Ca6CdMnO8 [P4/mmm] was studied in r2SCAN+U, where its ρ equals 4.18 g/cm³ and its ΔE vs. competing phases equals 15 meV per atom.
TaTe5 [Cmcm, orthorhombic] was studied in vdW-DF-cx, where its ρ equals 7.61 g/cm³, its ΔE vs. competing phases equals 52 meV per atom and its electronic density of states at the Fermi level N(E_F) equals 0.49 per eV per atom.
ScRuP [Pnma, orthorhombic] was studied in DFT-r2SCAN, where its ρ equals 6.52 g/cm³, its ΔE vs. competing phases equals 57 meV per atom, its energy of cohesion equals 5.80 eV atom⁻¹ and its electronic density of states at the Fermi level N(E_F) equals 0.33 per eV per atom.
ScCr2SbO8 [Cm, monoclinic] was studied in r2SCAN+U, where its ρ equals 4.78 g/cm³ and its ΔE vs. competing phases equals 247 meV per atom.
Ti2VO5 [Cmcm] was studied in DFT-r2SCAN, where its ρ equals 4.11 g/cm³, its ΔE vs. competing phases equals 25 meV per atom, its energy of cohesion equals 6.62 eV atom⁻¹ and its electronic density of states at the Fermi level N(E_F) equals 0.19 per eV per atom.
Within DFT-r2SCAN, U2Ni3Si6 [Cmmm] is found to have a ρ of 8.07 g/cm³, a ΔE vs. competing phases of -10 meV per atom, an energy of cohesion of 5.40 eV atom⁻¹ and an electronic density of states at the Fermi level N(E_F) of 0.47 per eV per atom.
marcasite-type NiSe2 [Pnnm] was studied in DFT-r2SCAN, where its ρ equals 6.42 g/cm³, its ΔE vs. competing phases equals -32 meV per atom and its energy of cohesion equals 3.56 eV atom⁻¹. In the lab, NiSe2 (Pnnm) shows a density of 6.73 g/cm³ (marcasite, from X-ray cell).
Within DFT-r2SCAN, Mg2NbN3 [C2/c, monoclinic] is found to have a ρ of 4.88 g/cm³, a ΔE vs. competing phases of 17 meV per atom and an energy of cohesion of 5.26 eV atom⁻¹.
Within DFT-r2SCAN, LuMn6Sn4Ge2 [P6/mmm, hexagonal] is found to have a ρ of 8.16 g/cm³, a ΔE vs. competing phases of 1 meV per atom, an energy of cohesion of 3.65 eV atom⁻¹ and an electronic density of states at the Fermi level N(E_F) of 0.55 per eV per atom.
BaCo2P2 [I4/mmm, tetragonal] was studied in r2SCAN+rVV10, where its ρ equals 5.98 g/cm³, its ΔE vs. competing phases equals -96 meV per atom, its energy of cohesion equals 4.73 eV atom⁻¹ and its electronic density of states at the Fermi level N(E_F) equals 0.48 per eV per atom.
In7AlP8 [F-43m, cubic] was studied in r2SCAN+rVV10, where its ρ equals 4.52 g/cm³, its ΔE vs. competing phases equals 9 meV per atom and its energy of cohesion equals 3.56 eV atom⁻¹.
HoIrSi3 [I4mm, tetragonal] was studied in DFT-r2SCAN, where its ρ equals 8.69 g/cm³, its ΔE vs. competing phases equals 15 meV per atom and its electronic density of states at the Fermi level N(E_F) equals 0.24 per eV per atom.
TiVSnC [P-3m1, trigonal] was studied in r2SCAN+rVV10, where its ρ equals 6.79 g/cm³, its ΔE vs. competing phases equals 11 meV per atom, its energy of cohesion equals 5.88 eV atom⁻¹ and its electronic density of states at the Fermi level N(E_F) equals 0.45 per eV per atom.
D019 Ti3In [P63/mmc, hexagonal] was studied in DFT-r2SCAN, where its ρ equals 5.96 g/cm³, its ΔE vs. competing phases equals 21 meV per atom, its energy of cohesion equals 4.28 eV atom⁻¹ and its electronic density of states at the Fermi level N(E_F) equals 0.68 per eV per atom.
Within r2SCAN+rVV10, InAl3P4 [P-43m, cubic] is found to have a ρ of 3.07 g/cm³, a ΔE vs. competing phases of 11 meV per atom and an energy of cohesion of 4.13 eV atom⁻¹.
rocksalt YP was studied in DFT-r2SCAN, where its ρ equals 4.34 g/cm³, its ΔE vs. competing phases equals -270 meV per atom, its energy of cohesion equals 5.62 eV atom⁻¹ and its electronic density of states at the Fermi level N(E_F) equals 0.07 per eV per atom. As measured, YP (Fm-3m) has a density of 4.32 g/cm³ (X-ray) and a cohesive energy of 1051 kJ/mol (heats of formation).
Within DFT-r2SCAN, Sc3Pd7Si4 [C2/m, monoclinic] is found to have a ρ of 7.44 g/cm³, a ΔE vs. competing phases of 17 meV per atom, an energy of cohesion of 5.15 eV atom⁻¹ and an electronic density of states at the Fermi level N(E_F) of 0.47 per eV per atom.
Ga2TeS [P3m1, trigonal] was studied in vdW-DF-cx, where its ρ equals 4.02 g/cm³ and its ΔE vs. competing phases equals 212 meV per atom.
P2Te2O9 [Cc, monoclinic] was studied in r2SCAN+rVV10, where its ρ equals 4.57 g/cm³, its ΔE vs. competing phases equals -25 meV per atom and its energy of cohesion equals 4.71 eV atom⁻¹.
Within DFT-r2SCAN, BaMn2O3 [Immm, orthorhombic] is found to have a ρ of 5.85 g/cm³, a ΔE vs. competing phases of 15 meV per atom and an energy of cohesion of 5.07 eV atom⁻¹.
TbAgOSe [P4/nmm, tetragonal] was studied in DFT-r2SCAN, where its ρ equals 8.18 g/cm³ and its ΔE vs. competing phases equals 18 meV per atom.
Within DFT-r2SCAN, Ca7Ge3N2 [Cmmm, orthorhombic] is found to have a ρ of 3.28 g/cm³, a ΔE vs. competing phases of -8 meV per atom, an energy of cohesion of 3.84 eV atom⁻¹ and an electronic density of states at the Fermi level N(E_F) of 0.16 per eV per atom.
Within DFT-r2SCAN, Sc2Sn5 [Pmmn, orthorhombic] is found to have a ρ of 6.71 g/cm³, a ΔE vs. competing phases of 14 meV per atom, an energy of cohesion of 3.87 eV atom⁻¹ and an electronic density of states at the Fermi level N(E_F) of 0.39 per eV per atom.
Hf2ZrO [Cc] was studied in DFT-r2SCAN, where its ρ equals 11.06 g/cm³, its ΔE vs. competing phases equals 6 meV per atom, its energy of cohesion equals 6.79 eV atom⁻¹ and its electronic density of states at the Fermi level N(E_F) equals 0.27 per eV per atom.